DFT results

the first transition state in the aqueous cleavage of the Si-O bond of Si(OH)2F-OSi(OH)3 (a cluster model of SiO2) by HF with acetic acid, 3 further explicit waters, etchant at 1 mol/L, its parts already together, associative path; at this point: Si-F forms by B3LYP-D4/C-PCM => Si–O distance to the leaving group 1.635 angstrom, imaginary frequency magnitude 184 cm⁻¹, d(Si–F) of the forming bond 2.216 angstrom, attack angle relative to the bond to the leaving group 85 °
Ru(0001)/TaN(111)/Ru(0001) junction with an 11-atomic-plane, Ta-terminated rock-salt TaN spacer between hcp Ru electrodes, stack listed bottom to top, 4:3:4 surface unit cells, maximum strain 0.3%, twist between close-packed rows of successive crystals 30° then 30° by LAK + Landauer transport (remark: the same calculation in r2SCAN missed its lab check on sharp joins of pure metals; an idealized interface) => specific resistance 1.74 fΩ m², mean probability of electron backscattering at the interface 74.4 %, area-normalised Landauer conductance, G/A 0.4273 ×10¹⁵ S/m²
bond cleavage in CHNH* to yield CH* and NH* on the Si-terminated TiSi(210) slab (bulk cell with b < c < a) by optB88-vdW//rev-vdW-DF2 (remark: not checked against measurements) => energy of reaction with all species adsorbed separately -0.88 eV
isolated slab of 5 cation layers cleaved from bulk α-Al2O3 (corundum, R-3c) along the (01-12) plane, indexed with a = 4.8 Å, b = 4.8 Å, c = 13.0 Å, no adsorbates by r²SCAN+rVV10 (remark: not checked against measurements; the k-mesh can miss a band edge) => χ (from bulk CBM, face with higher E_vac) 1.91 eV, electron affinity χ of the lower-E_vac face, referenced to the bulk conduction band minimum 0.04 eV
cubic diamond (C), aluminum at a substitutional site, net charge -1 e by HSE06 hybrid DFT => Al–C interatomic distance (4 closest C neighbours) 1.76 angstrom, spring constant along the Al–C axis for each of the 4 nearest C atoms 28.9 eV/Å²
clean Cu(111) surface, HfI4 adsorbed on a full inhibitor layer of acetic acid (bound by AcOH → C2H3O2* + ½ H2; 6.7 per nm²), less one molecule per cell,, supercell area of 1.48 nm² by r²SCAN+rVV10 (remark: not checked against measurements) => adsorption energy for molecular (undissociated) adsorption, negative if favorable -0.73 eV
monoclinic ZrO2 in P21/c, Cr on Zr's site, net spin 1 μB at charge +1 and 2 μB at charge 0 by r2SCAN meta-GGA (remark: such values missed their lab check) => effective phonon energy ħΩ in charge state +1, along the +1/0 configuration coordinate 34 meV, Franck–Condon shift dFC in charge state 0, from the geometry of charge state +1 1.08 eV, Huang–Rhys factor S for relaxation in charge state 0 from the geometry of charge state +1 27, effective phonon energy ħΩ in charge state 0, along the +1/0 configuration coordinate 34 meV, emission FWHM at 0 K for electron capture in charge state +1 0.54 eV
t-phase HfO2 (P42/nmc) with 12.5% Fe (cation-site basis) and 3.12% compensating O vacancies (O-site basis), cell and ions relaxed to zero stress, single Hf28Fe4O62 SQS cell by DFT (PBEsol) (remark: the same calculation in r2SCAN+rVV10 missed its lab check; the tetragonal cell is distorted, and is tetragonal only on average) => relative energy (polar Pca2_1 phase = 0) -18.8 meV per formula unit
bcc Mo(110) / 1 atomic plane of hcp Ti(0001) / bcc Mo(110) junction, stack given from the bottom up, 15/14/15 in-plane cell matching, maximum strain 0.9%, parallel close-packed rows by DFT (PBEsol) (remark: the same calculation in r2SCAN missed its lab check; an idealized interface; a layer is distorted or partly rebuilt) => Wad of the Ti/upper Mo interface 5.38 J/m^2
diamond-cubic Ge in Fd-3m, interstitial H next to interstitial O, at the measured lattice, charge +1, C2 symmetry, local vibrational mode: the highest of 5, mainly a stretch of O-H by r2SCAN meta-GGA => H→D isotope shift of the defect's harmonic vibrational frequency -950.6 cm⁻¹, ratio of harmonic wavenumbers before and after replacing the H atom in the defect with deuterium 1.373, harmonic wavenumber shift Δν on substituting ¹⁸O for ¹⁶O at the defect's oxygen site -11.6 cm⁻¹
La-doped HfO2/SiO2 on Si(001), Si atom (bonded to 1 H at 1.48 Å, 1 O at 1.65 Å and 2 Si at 2.34 Å; 0.5 Å into the Si from the Si/SiO2 interface at the channel's upper face) in a stack by HSE06 ΔSCF (remark: atoms' shifts narrowly missed their lab check; one small model of the interface; the frozen core made Si's shifts 12% too large in test molecules) => Si 2p core-level shift with respect to the mean binding energy in the silicon interior 1.11 eV
the aqueous cleavage of the Si-O bond of SiF3-OSiH3 (a cluster model of SiO2) by two HF, 3 further explicit waters, etchant at 1 mol/L, its parts already together, associative path by B3LYP-D4/C-PCM (remark: this method missed its lab check) => increase in Gibbs energy at 25 °C across the pair of points setting the barrier in ωB97M-V 30.1 kJ mol⁻¹
bare molybdenum(110) versus amorphous SiO2, OH coverage 4.1 nm⁻², initial uptake of Mo(CO)6 after the inhibitor benzenethiol (100 Pa; a layer with a one-molecule gap in each cell wherever it stays), precursor partial pressure 10 Pa by transition-state theory on r²SCAN+rVV10 (no better than guessing on published processes) (remark: this method missed its lab check on sticking probabilities; first steps on ideal surfaces, not a film's selectivity; one patch of a glass that a learned potential made; the slab has a lower form; this approach missed its lab check on selectivity; uptake on Mo(110) may be too high) => orders of magnitude by which uptake on Mo(110) is faster than on SiO2 at 150 °C 9.9, orders of magnitude by which uptake on Mo(110) is faster than on SiO2 at 250 °C 8.8, orders of magnitude by which uptake on Mo(110) is faster than on SiO2 at 350 °C 8.1
(100) surface of HfF4, ligand transfer F* + HCl → Cl* + HF, which hands Cl to a top Hf atom (originally bonded to 6 F), cell area 1.52 nm² by transition-state theory on rev-vdW-DF2//r²SCAN+rVV10 (remark: r2SCAN+rVV10 missed its lab check on barriers; the products lie above the transition state) => log10 of the rate per empty site in s⁻¹ for gas-phase reactant at 1 Torr crossing the barrier at 150 °C 2.0, log10 of the rate per empty site in s⁻¹ for gas-phase reactant at 1 Torr crossing the barrier at 250 °C 2.1, log10 of the rate per empty site in s⁻¹ for gas-phase reactant at 1 Torr crossing the barrier at 350 °C 2.1, log10 of the rate constant (s⁻¹) from the adsorbed state at 150 °C 6.9, log10 of the rate constant (s⁻¹) from the adsorbed state at 250 °C 8.1, log10 of the rate constant (s⁻¹) from the adsorbed state at 350 °C 8.8
Al-doped m-ZrO2 (P21/c), 6.25 cat% Al, with 1.56% compensating O vacancies, in-plane lattice fixed to the polar phase's (001) plane at +2% biaxial strain, most stable orientation of this phase, one Zr30Al2O63 special quasirandom structure by r2SCAN meta-GGA (remark: not checked against measurements) => short lattice constant of the pseudocubic cell 5.151 angstrom, intermediate-length cell edge in the pseudocubic setting 5.155 angstrom, long-axis lattice parameter of the pseudocubic cell 5.382 angstrom
Ru_4 cluster on an h-BN monolayer, most favorable adsorption geometry found, cluster unreacted with the surface by r²SCAN+rVV10 (remark: this method missed its lab check) => cluster binding energy per atom vs. separated adatoms on the surface (positive = bound) 2.09 eV, energy required to detach a single atom from the cluster onto the bare surface as an isolated adatom 3.08 eV, E_f/atom, referenced to the bulk metal 3.69 eV, energy released per atom on forming the adsorbed cluster from free gas-phase atoms (positive if exothermic) 2.98 eV, splitting energy into 2-atom + 2-atom adsorbed clusters 4.01 eV